an isolated pair of neutral K and Sc atoms (lowest electronic state found, relative to the separate atoms) was studied in scalar-relativistic Hartree-Fock (remark: not checked against measurements), where its interaction energy (1.1 Å apart) equals 68.54 eV, its interaction energy (1.2 Å apart) equals 49.13 eV, its interaction energy (1.3 Å apart) equals 35.83 eV, its interaction energy (1.4 Å apart) equals 26.24 eV, its interaction energy (1.5 Å apart) equals 19.30 eV and its interaction energy (1.6 Å apart) equals 14.24 eV.
An In atom (bonded to 5 O at 2.06 to 2.33 Å) in amorphous In-Ga-O with In:Ga = 3:1 (quenched sample no. 4, free of defects) was studied in DFT (r2SCAN) (remark: such values missed their lab check, which had only other elements; a learned potential made the glass), where its quadrupole coupling C_Q of ¹¹⁵In equals 404 MHz and its field-gradient asymmetry η equals 0.06.
Within DFT (r2SCAN), an O vacancy in bixbyite Y$_2$O$_3$ (net spin moment: 0 μB for charge +2, 1 μB for charge +1) is found to have a mass-weighted displacement ΔQ between the charge states (+2/+1) of 2.53 amu^½ Å and a largest displacement of an atom between the charge states (+2/+1) of 0.14 Å.
Within LAK on r2SCAN geometries, a Zn atom (bonded to 4 O; 3.19 Å from the defect) (the lower in coupling of 2 such) at an O vacancy holding two H (charge 0; as two H on metals; the missing O was bonded to 2 In and 1 Ga; nearest metals Ga at 1.8 Å, In at 2.1 Å, Zn at 3.0 Å, In at 3.2 Å and Zn at 3.4 Å) in amorphous In-Ga-Zn oxide (In:Ga:Zn = 5:1:6) (remark: such values missed their lab check; a learned potential made the glass; includes a lasting rearrangement of the glass) is found to have a quadrupole coupling C_Q of ⁶⁷Zn of -23.3 MHz.
initially clean Ge(100)-p(2×2) with buckled dimers after adsorption of 4.7 Br atoms per nm² (lateral cell area of 1.28 nm²) was studied in r2SCAN+rVV10 (remark: from a provisional projection), where its mean Br-Ge ICOHP (added Br bonded to 1 Ge) equals -5.83 eV and its mean Br-Ge bond order ICOBI (added Br bonded to 1 Ge) equals 0.93.
Within ωB97X-D3(BJ), the product complex (PC) for RhCl₃ + HI → RhCl₂I + HCl (protolysis, gas phase) (spin multiplicity 1) is found to have a H-Cl distance (bond that the reaction forms) of 1.30 Å and a H-Cl Mayer bond order (bond that the reaction forms) of 0.91.
Within HSE06+rVV10 on r2SCAN+rVV10 geometries, one Mo atom on free-standing monolayer 1H-WSe2 with two neighbouring Se vacancies in the upper face (remark: the same calculation in r2SCAN+rVV10 missed its lab check) is found to have a binding energy (at its deepest site, against the free atom, positive if bound) of 4.15 eV and an energy relative to an adatom on the pristine sheet (at its deepest site) of -3.39 eV.
Within DFT (PBEsol), the Cu_3 cluster on Ru(0001) with a 1/4 ML (2×2) O overlayer in hcp hollow sites (lowest total energy among the structures sampled, no cluster-surface reaction) (remark: the same calculation in r2SCAN+rVV10 missed its lab check) is found to have a binding energy per atom against isolated adatoms (positive if bound) of 0.29 eV, an energy to detach one atom as an isolated adatom of 0.60 eV, an energy per atom relative to the bulk metal of 0.63 eV and a binding energy per atom against free atoms (positive if bound) of 3.45 eV.
Ge in place of one Ir atom 0.6 Å below the Si-terminated IrSi(011) surface (axes b < a < c, Ge relaxes off the site) was studied in rev-vdW-DF2 (remark: metastable, as the impurity lies lower away from the site), where its height of Ge above the clean surface's top atoms equals 0.70 Å, its displacement of Ge from the lattice site equals 1.41 Å, its distance from Ge to the nearest Ir equals 2.45 Å, its distance from Ge to the nearest Si equals 2.62 Å, its Bader charge of Ge equals 0.35 e and its largest displacement of a host atom equals 0.31 Å.
defect complex of an oxygen vacancy and an added hydrogen atom near the a-SiO$_2$/a-InGaZnO$_4$ heterointerface (model 2) (3.4 Å deep in a-InGaZnO$_4$, measured from interface 2) was studied in hybrid DFT (HSE06) (remark: one site in one model; includes a wider rearrangement of the stack; a lower structure may be missing; the passivant doesn't stay bonded at the defect; not checked against measurements), where its binding energy (positive if bound) relative to a free H atom (charge +2 before and after) equals 3.00 eV.
Within HSE06 on r2SCAN geometries, an O atom (neighbours Ga at 1.87 Å (which has 4 O), Zn at 1.94 Å (3 O), In at 2.11 Å (4 O); 2.48 Å from the defect) at an O vacancy holding one H (charge 0; as H on metal; the missing O was bonded to 2 In and 2 Zn; nearest metals Zn at 1.7 Å, Zn at 1.7 Å, In at 2.7 Å, Ga at 3.0 Å and In at 3.2 Å) in a-InGaZnO$_4$ cooled at a rate of 270 × 10¹² K/s (remark: a learned potential made the glass; the structure isn't a minimum in HSE06; it may ionize in a larger cell; this form is never the stable one in HSE06) is found to have a net s spin on the atom (in its PAW sphere) of 0.006 electrons and a net p spin on the atom (in its PAW sphere) of 0.066 electrons.
Within PBEsol on HSE06 geometries, a Cr dopant on a Hf site in monoclinic HfO$_2$ (#14) (charge +2, spin 1, about C1 symmetry, nucleus: O with 3 Hf at 2.17 to 2.41 Å and 1 Cr at 2.18 Å, 2.18 Å from the atom with the most spin) (remark: a lower, rearranged state exists; not a gapped ground state in this method) is found to have an isotropic ¹⁷O hyperfine coupling a of -2.41 MHz, an axial ¹⁷O hyperfine coupling b (A∥ = a + 2b) of -5.49 MHz, a quadrupole coupling eQVzz/h of ¹⁷O of -1.90 MHz and a net spin on the atom (in its Voronoi cell) of 0.071 electrons.
Within DFT (r2SCAN), polar orthorhombic (Pca21) Hf$_{0.5}$Zr$_{0.5}$O$_2$ with Ti on 12.5% of the cation sites (one Hf$_{14}$Zr$_{14}$Ti$_4$O$_{64}$ quasi-random supercell as a single-domain (001) film, equibiaxial strain of 0%, Voigt axes set with 1 on the long axis and 3 on the polarization vector counted from the fluorite structure) (remark: not checked against measurements) is found to have a piezoelectric constant e33 of -2.18 C/m², a piezoelectric constant e31 of -3.97 C/m², a piezoelectric constant e32 of -2.62 C/m², a piezoelectric constant e15 of -0.58 C/m² and a piezoelectric constant e24 of 0.62 C/m².
Within B2GP-PLYP-D3(BJ)//ωB97X-D3(BJ), the gas-phase dissociative ionization e⁻ + RuF(OH) → Ru(OH) + F⁺ + 2 e⁻ (remark: not checked against measurements) is found to have a thermochemical threshold energy at 0 K of 22.49 eV.
Ga on In's site at the intrinsic stacking fault on (111) in InAs (F-43m) (charge 0) was studied in r2SCAN (VASP), where its relaxation volume (far from the fault) equals -13.4 Å³.
Within rev-vdW-DF2, the reaction ScHCp2* → ScCp2* + H* on Al/Sc-terminated Al3Sc(111) (remark: this method missed its lab check) is found to have an activation barrier from the adsorbed reactant of 0.17 eV.
Within r2SCAN on r2SCAN+rVV10 geometries, a surface O atom (bonded to 2 H and Ga; donating 2 H bonds to O; level with the surface's top heavy atom; one of 3 alike) of GaN(0001), with OH on three in four of the top Ga atoms and H2O on the rest (remark: the slab has an unscreened polarization field; the surface is metastable, as it has a lower form) is found to have a Bader charge of O (ground state) of -1.34 e, a Bader charge of O (with the core hole, counting its charge) of -0.86 e and a range of the initial-state O 1s shifts over the like atoms (highest less lowest) of 0.14 eV.
CO on the Si(100)-(2×1):Cl surface, one Cl on every dimer atom (molecularly adsorbed at 0.85 per nm²) was studied in r2SCAN+rVV10, where its net Bader charge on the adsorbate equals 0.00 e and its vacuum level shift on adsorption equals 0.00 eV.
Within LAK on r2SCAN geometries, an O atom (bonded to 2 Ga and 1 Zn; 2.75 Å from the defect) at an O vacancy holding one H (charge -1; as H on metal; the missing O was bonded to 1 In, 1 Ga and 2 Zn; nearest metals Ga at 1.5 Å, Zn at 1.9 Å, Zn at 2.6 Å, In at 2.7 Å and Ga at 3.6 Å) in a-InGaZnO (In:Ga:Zn = 1:3:2) (remark: such values missed their lab check; a learned potential made the glass; it may ionize in a larger cell; metals trap two of the electrons, and in HSE06 such forms are almost never as stable as charge +1; the sign means little, as η is near 1) is found to have a quadrupole coupling C_Q of ¹⁷O of 4.09 MHz.
Within r2SCAN+rVV10, an isolated slab with 5 metal-atom layers built from bulk ferroelectric Pca21 Hf$_{0.5}$Zr$_{0.5}$O$_2$ in the (111) orientation (polarization along c, alternating Hf and Zr planes, 2 F⁻ adsorbed on the positive surface and as many O replaced by F on the negative surface per 45 Å² cell) (remark: not checked against measurements; it may have no barrier to the lower form; only metastable) is found to have a mean cation Bader charge in cation layer 1 (counted from the polarization's positive face) of 2.66 e, a mean cation Bader charge in cation layer 2 (counted from the polarization's positive face) of 2.67 e, a mean cation Bader charge in cation layer 3 (counted from the polarization's positive face) of 2.67 e, a mean cation Bader charge in cation layer 4 (counted from the polarization's positive face) of 2.67 e and a mean cation Bader charge in cation layer 5 (counted from the polarization's positive face) of 2.65 e.
An O atom (neighbours Ga at 1.86 Å (which has 5 O), Ga at 1.94 Å (5 O), Zn at 1.99 Å (5 O), Zn at 2.16 Å (5 O); 2.51 Å from the defect) at interstitial H (charge 0; as H on metal; nearest metals Zn at 1.7 Å, Zn at 2.4 Å, Ga at 2.6 Å, Zn at 2.9 Å and Ga at 3.0 Å) in amorphous Ga-Zn-O with Ga:Zn = 1:1 was studied in LAK on r2SCAN geometries (remark: a learned potential made the glass; this form is never the stable one in HSE06), where its isotropic ¹⁷O hyperfine coupling equals -40.1 MHz, its principal ¹⁷O hyperfine value (smallest in size) equals -23.8 MHz, its principal ¹⁷O hyperfine value (middle in size) equals -24.1 MHz and its principal ¹⁷O hyperfine value (largest in size) equals -72.5 MHz.
Within ωB97M-V/SMD//B3LYP-D4, the aqueous cleavage of the Si-O bond of Si(OH)2F-OSiH3 (a cluster model of SiO2) by HF with H3PO4 (3 further explicit waters, etchant at 1 mol/L, its parts already together, associative path) (remark: this method missed its lab check) is found to have an electronic energy of the reactant complex relative to the separated reactants of -46.9 kJ/mol, an electronic energy of the first transition state relative to the separated reactants (Si-F forms) of -25.3 kJ/mol, an electronic energy of the first intermediate relative to the separated reactants (adduct) of -53.7 kJ/mol, an electronic energy of the second transition state relative to the separated reactants (H transfer) of -34.0 kJ/mol, an electronic energy of the second intermediate relative to the separated reactants (adduct) of -41.6 kJ/mol and an electronic energy of the third transition state relative to the separated reactants (Si-O breaks) of -32.0 kJ/mol.
Within PBEsol + Boltzmann transport with a constant mean free path, beta-WB (Cmcm) (r2SCAN structure, axes c < a < b) (remark: not checked against measurements) is found to have a transverse orbital magnetoresistance Δρ/ρ (averaged over three axes, with field times mean free path at 100 T nm) of 0.88 %, a transverse orbital magnetoresistance Δρ/ρ (averaged over three axes, with field times mean free path at 1000 T nm) of 25 %, a longitudinal orbital magnetoresistance Δρ/ρ (averaged over three axes, with field times mean free path at 100 T nm) of 0.48 % and a longitudinal orbital magnetoresistance Δρ/ρ (averaged over three axes, with field times mean free path at 1000 T nm) of 14 %.
Mo3S4 (R-3) (r2SCAN structure) was studied in hybrid DFT (HSE06), where its ballistic conductance per area (across the (0001) plane) equals 0.160 ×10¹⁵ S/m², its ballistic conductance per area (across the (10-10) plane) equals 0.150 ×10¹⁵ S/m², its ballistic conductance per area (across the (11-20) plane) equals 0.151 ×10¹⁵ S/m² and its ballistic conductance per area (across the (10-11) plane) equals 0.155 ×10¹⁵ S/m².